Computed values

formula & symmetry & case & functional & remark & result \\
\hline
KHgSe & - & thin (001)-oriented layer, around 7 Å in thickness, indices relative to the ordered structure's axes, outermost K exchanged for Cs & GGA-PBEsol & - & mean distance to the nearest neighbour 2.959 Å; height between the outermost atoms 5.157 Å; distance from a replaced site to the nearest atom of the rest of the film 3.372 Å \\
Ge4S2SeTe & #11 & (010) facet, film thickness 7.8 Å & GGA-PBEsol & - & mean distance to the nearest neighbour 2.499 Å; distance between the film's outermost nuclei 6.474 Å; shortest distance between two atoms 2.415 Å \\
Zr2ZnAl & - & thin (010)-oriented layer, around 8 Å in thickness, indices relative to the ordered structure's axes, outermost Al exchanged for Sn & GGA-PBEsol & - & mean distance to the nearest neighbour 2.693 Å; height between the outermost atoms 6.873 Å; distance from a replaced site to the nearest atom of the rest of the film 2.673 Å \\
SrRhNiGa2 & #119 & (100) facet, film thickness 6.2 Å & r2SCAN meta-GGA & - & mean distance to the nearest neighbour 2.544 Å; distance between the film's outermost nuclei 4.386 Å; shortest distance between two atoms 2.324 Å \\
anatase titania & #141 & (110) facet, film thickness 4.0 Å & r2SCAN meta-GGA & - & mean distance to the nearest neighbour 1.829 Å; distance between the film's outermost nuclei 2.804 Å; shortest distance between two atoms 1.792 Å \\
MgLa2O4 & Cmce & (110) surface, 7.5 Å film & HSE06 hybrid DFT & - & mean distance to the nearest neighbour 2.117 Å; distance between the film's outermost nuclei 6.918 Å; shortest distance between two atoms 1.960 Å \\
Ti4Mo & P21/m & (010) surface, 8.7 Å film & r2SCAN meta-GGA & - & mean distance to the nearest neighbour 2.572 Å; distance between the film's outermost nuclei 6.701 Å; shortest distance between two atoms 2.509 Å \\
Ti4CSb2 & I4/mmm & (001) surface, 21.0 Å film & r2SCAN meta-GGA & - & mean distance to the nearest neighbour 2.301 Å; distance between the film's outermost nuclei 18.58 Å; shortest distance between two atoms 2.009 Å \\
Ru3Co2Cu & Amm2 & (010) surface, 7.9 Å film & GGA-PBEsol & - & mean distance to the nearest neighbour 2.458 Å; distance between the film's outermost nuclei 6.492 Å; shortest distance between two atoms 2.381 Å \\
MgYPdAu & #216 & (110) facet, film thickness 11.9 Å & r2SCAN meta-GGA & - & mean distance to the nearest neighbour 2.848 Å; distance between the film's outermost nuclei 9.797 Å; shortest distance between two atoms 2.778 Å \\
MgZrN2 & #141 & (110) facet, film thickness 14.1 Å & HSE06 hybrid DFT & - & mean distance to the nearest neighbour 2.137 Å; distance between the film's outermost nuclei 12.43 Å; shortest distance between two atoms 2.062 Å \\
cotunnite-type manganese difluoride & - & (001) facet, film thickness 10.3 Å & HSE06 hybrid DFT & not the ground state & mean distance to the nearest neighbour 2.061 Å; distance between the film's outermost nuclei 10.47 Å; shortest distance between two atoms 2.059 Å \\